DFT results

r²SCAN predicts that Tl2PtCl4Br2 (space group No. 139) has a cell length a of 7.073 Å and a lattice constant c of 10.05 Å.
HSE06 gives a neutral Cu-on-In antisite defect in NbCuIn2 (space group No. 123) (32-atom cell) a near-Fermi-level density of states (DOS, window half-width ≈ 0.4 eV) of 0.247 states/eV per atom.
SCAN+rVV10 predicts that a neutral Ag vacancy defect (site 1 of 2) in Ag2In2GeSe6 (space group No. 9) (44-atom cell, from the pure elements) (remark: doubtful: it includes the strain energy of another functional's geometry) has a formation energy E_f of 1.00 eV.
PBEsol gives Co substituting for Pd in BaPdZn2 (space group Cmcm) (1 in 8) an energy of substitution of 1.60 eV.
HSE06 predicts that the (101) surface of MoCo3Al2 (space group P4/mmm) (7.9 Å film) has a calculated band-gap energy of 0.00 eV.
HSE06 predicts that a neutral As-on-P antisite defect (site 3 of 3) in Al7P3As4 (space group No. 1) (28-atom cell, from the pure elements) (remark: doubtful: it includes the strain energy of another functional's geometry) has a formation energy E_f of 0.18 eV.
r²SCAN predicts that a neutral Y-on-Ca antisite in CaYNi2As2 (space group P63/mmc) (36-atom cell) has a near-Fermi-level density of states (DOS, window half-width ≈ 0.4 eV) of 0.476 states/eV per atom.
r²SCAN gives an Ag-on-Au substitution (3-fold site) in Y3Au4Si4 (space group No. 71) (12.5% Ag) a cell length a of 4.126 Å, a b lattice parameter of 4.213 Å, a lattice constant c of 24.93 Å, an average distance from the impurity site to the 3 nearest atoms of 2.414 Å and a relative change in mean atomic volume of 0.177 %.
rVV10 gives Si substituting for P (site 1 of 6) in In4Ga3P6As (space group R3m) (1 in 18) (remark: doubtful: it includes the strain energy of another functional's geometry) an energy of substitution of 1.18 eV.
PBEsol gives the (010) face of CsVCl6 (space group No. 12) (10.3 Å film) an electron affinity χ of 6.19 eV.
LDA gives a Sb-on-Te substitution in MnZn3Te4 (space group No. 111) (1 in 16) (remark: doubtful: the moment doesn't fit the electron count, so bands are partly filled on this k-mesh) a total spin magnetic moment of the cell of 0.640 μB and a largest local spin magnetic moment μ_spin of 4.533 μB.
LDA gives the (11-20) face of ZnCN2 (space group No. 166) (9.7 Å film) an electron affinity χ of 3.96 eV.
WC gives Pd13Si2 (space group P-1) (remark: doubtful: it includes the strain energy of another functional's geometry) an enthalpy of formation of -0.30 eV atom⁻¹.
vdW-DF3-opt1 gives a Te-on-Ge substitution in rutile GeO2 (1 in 8) an energy of substitution of 4.52 eV.
r²SCAN predicts that a neutral Mg vacancy defect in LiMgBN2 (space group No. 119) (45-atom cell) has a total spin magnetic moment of the cell of 2 μB and a largest local spin magnetic moment μ_spin of 0.152 μB.
PBEsol gives Si substituting for B in In4GaBAs6 (space group P1) (1 in 4) a calculated energy gap between occupied and unoccupied states of 0.000 eV.
r²SCAN predicts that a neutral Ag vacancy (site 4 of 5) in Ag12CuIn3 (space group P4/mmm) (32-atom cell) has a near-Fermi-level density of states (DOS, window half-width ≈ 0.4 eV) of 0.302 states/eV per atom.
HISS predicts that DyAlO3 (space group No. 62) has a net magnetic moment μ of 1.00 Bohr magnetons per atom.
r²SCAN gives the (110) face of AuCuSi (space group No. 216) (6.1 Å film) a WF of 4.70 eV.
r²SCAN gives Ca2Mg4Zn (space group R-3m) a cell length a of 5.253 Å, a lattice constant c of 22.27 Å, a theoretical density of 2.273 g cm⁻³, an average nearest-neighbour interatomic distance of 2.993 Å and a minimum interatomic distance of 2.869 Å.
HISS gives CsRbK2Pt2Te4 (space group No. 5) a hole eff. mass (directional harmonic avg.) of 0.581 m0, a Hill-averaged shear modulus GH of 9.43 GPa, a Hill Young's modulus EH of 25.10 GPa, a highest Gamma-point phonon wavenumber of the calculated cell of 187.7 cm⁻¹, an alloy formation enthalpy from the Imm2 parent compounds RbKPtTe2 and CsKPtTe2 of 0.834 meV/atom and a νH of 0.330.
BEEF-vdW predicts that a Cd-on-Ga substitution (4-fold site) in MgZnGa4O8 (space group No. 12) (1 in 8) has a total spin magnetic moment of the cell of 0.997 μB and a largest local spin magnetic moment μ_spin of 0.216 μB.
HSE06 gives a neutral Ge vacancy defect (site 1 of 2) in Ba2CuGe3 (space group No. 69) (24-atom cell, from the pure elements) (remark: doubtful: it includes the strain energy of another functional's geometry) a formation energy E_f of 2.04 eV.
HSE06 gives the neutral Ti self-interstitial in ordered Hf0.75Ti0.25O2 (space group No. 215) (24-atom cell) a calculated max. energy gap near EF of 3.120 eV and a calculated energy gap between occupied and unoccupied states of 1.296 eV.
TM gives the (110) face of ScHfIr2 (space group No. 123) (11.0 Å film) a WF of 4.27 eV.
r²SCAN+SOC gives the (101) face of TiNb4Ge3 (space group No. 140) (11.2 Å film) (remark: doubtful: it includes the strain energy of another functional's geometry) a surface energy per unit area of 1.92 J m⁻².
PBEsol predicts that Ba2Pt6GeAs (space group No. 166) has a second-order elastic constant C33 of 158.6 GPa, a second-order elastic constant C44 of 20.85 GPa, a νH of 0.384, a longitudinal sound velocity vl (polycrystalline) of 3.612 km/s, a polycrystalline transverse sound velocity of 1.569 km/s and a Debye temperature derived from elastic moduli of 190.3 K.
HSE06 gives the (100) face of MgAgZn2 (space group No. 119) (8.2 Å film) (remark: doubtful: it includes the strain energy of another functional's geometry) a surface energy per unit area of 0.89 J m⁻².
PBEsol predicts that a neutral Bi vacancy defect in La4BiAs2Te (space group No. 10) (32-atom cell) has a near-Fermi-level density of states (DOS, window half-width ≈ 0.4 eV) of 0.467 states/eV per atom.
HSE06 gives La6Pd12PtZn4 (space group No. 229) (far pair) (remark: doubtful: it includes the strain energy of another functional's geometry) a pair binding energy (negative = bound) of 0.013 eV.
r²SCAN predicts that a neutral Ga vacancy defect (next to 3 Pt) in Zr2PtPdGa2 (space group No. 187) (36-atom cell) has a mean outward relaxation of the nearest neighbours around the defect of 0.061 Å and a largest displacement magnitude among host-lattice atoms of 0.211 Å.
HSE06 predicts that the (110) surface of Ti2RuAu (space group P4/mmm) (8.6 Å film) has a near-Fermi-level density of states (DOS, window half-width ≈ 0.2 eV) of 0.696 states/eV per atom.